DFT results

Formula  Space group  Theory  Result
Ni2SiO5  P-1  HSE06  enthalpy of formation -1.68 eV atom⁻¹
GaRuO4  I-4m2  r²SCAN  total magnetic moment per atom 0.00 μB/atom